| crystal | space group | case | functional | remark | electron effective mass m* [m_0] |
|---|---|---|---|---|---|
| calcium zirconate (CaZrO3) | Cm, monoclinic | -2.4% biaxial strain in the (010) plane | GGA-PBE | - | 1.28 |
| Sr2HfSnO6 | P4/mmm, tetragonal | - | GGA-PBEsol | - | 0.32 |
| Mg2CdZnO4 | Cm, monoclinic | - | GGA-PBE | - | 0.24 |
| TlO4Cl | F-43m, cubic | +2.25% biaxial strain in the (110) plane | LDA | doubtful | 0.73 |
| CaGe2SiS5 | Cm | - | rSCAN | - | 1.33 |
| YTe2I2 | - | 2D sheet | r²SCAN | doubtful | 3.46 |
| ZrSSe | P3m1 | - | LDA | doubtful: the gap is so narrow that the bands may be inverted | 0.45 |
| NaHHf2O5 | Cm | - | GGA-PBE | - | 0.60 |
| T-phase bismuth ferrite | - | - | LDA+U | - | 0.32 |
| Sn3GeSi2N8 | Pm | -1.6% biaxial strain in the (010) plane | GGA-PBE | - | 0.25 |
| fluorite-type lead fluoride | - | +1.2% biaxial strain in the (001) plane | WC+SOC | - | 0.76 |
| La2GeI2 | R-3m | - | LDA (VWN) | - | 0.35 |